elementary step CH₃CH(CH₃)NCHCH₃* → CH₃CH(CH₃)NCCH₃* + H* on the Al/Cu-terminated θ-CuAl₂(101) surface by optB88-vdW//rev-vdW-DF2 (remark: not checked against measurements) → reaction energy (each species adsorbed separately) 0.10 eV
reaction Al(EtCp)* → Al* + (EtCp)* on Al-terminated Ni2Al3(10-11) by RPBE//rev-vdW-DF2 (remark: this method puts whole depositions too far uphill) → reaction energy (each species adsorbed separately) -0.24 eV
elementary step OCFO* + * → CO₂* + F* on Ir(100) by optB88-vdW//rev-vdW-DF2 (remark: not checked against measurements) → reaction energy (each species adsorbed separately) 0.19 eV
surface reaction Al(C₂H₅)₃Br* → Al(C₂H₅)₃* + Br* on aluminum-terminated D023-ZrAl₃(110) by RPBE//rev-vdW-DF2 (remark: this method puts whole depositions too far uphill) → reaction energy (each species adsorbed separately) -0.17 eV
reaction CH₂* → CH* + H* on Si-terminated IrSi(011) (axes b < a < c) precovered with 7.6 Si per nm², surface cell area 1.57 nm² by RPBE//rev-vdW-DF2 (remark: not checked against measurements) → reaction energy (each species adsorbed separately) -0.35 eV
the reaction H2O2* → 2 OH* on Rh(111) precovered with 1.9 (MeCp) per nm², 1.57 nm² cell by optB88-vdW//rev-vdW-DF2 (remark: not checked against measurements) → reaction energy (each species adsorbed separately) -2.79 eV
the reaction NH3* + Br* → NH2* + HBr* on Mo(321) precovered with 6.3 Br per nm², 1.11 nm² cell by rev-vdW-DF2 (remark: not checked against measurements; the layer rearranges into a higher form than its reference, and a lower one may exist) → reaction energy (each species adsorbed separately) 1.28 eV
HCOOH* → COOH* + H* on Ru(10-15) precovered with 1.2 dmpd nm⁻², 1.69 nm² cell, dmpd: 2,4-dimethylpentadienyl by RPBE//rev-vdW-DF2 (remark: not checked against measurements) → reaction energy (each species adsorbed separately) -0.59 eV
adsorbed AlClI → adsorbed AlCl + adsorbed I on η2-CuAl(001) with Al/Cu termination, lattice axes labelled so that b < c < a by optB88-vdW//rev-vdW-DF2 (remark: this method puts whole depositions too far uphill) → reaction energy (each species adsorbed separately) -0.14 eV
decomposition of chemisorbed or physisorbed Hf(NH)F to surface-bound HfNF and H on Hf/N-terminated HfN(100) by r2SCAN+rVV10//rev-vdW-DF2 (remark: this method puts whole depositions too far uphill) → reaction energy (each species adsorbed separately) 0.23 eV
clean (111) surface of Pt, reaction C5H5* + H* → CpH (ligand's removal by adsorbed hydrogen; following CpH → C5H5* + H*), 1.07 nm² surface cell by r2SCAN+rVV10 (remark: not checked against measurements; its electronic state is in doubt) → reaction energy (to the separated products) 2.82 eV, reaction energy (to the adsorbed products, before desorption) 0.18 eV, desorption energy of the gaseous product 2.64 eV
conversion of Ru(cyclo[CCHCHCHCHCH])* to Ru* and cyclo[CCHCHCHCHCH]* on RuAl(110) with both Al and Ru in the terminating layer by RPBE//rev-vdW-DF2 (remark: this method puts whole depositions too far uphill; an adsorbate's ring lies on the surface, and has nearly left its metal) → reaction energy (each species adsorbed separately) 1.12 eV